DFT results

1. Sc8CAs3S3 in R-3m: r2SCAN meta-GGA modulus of rigidity (G) 61.4 GPa, modulus of elasticity 149 GPa, Poisson's ratio ν 0.22, ρ 3.93 g cm⁻³, bulk modulus 87.8 GPa, elastic anisotropy (universal index) 0.32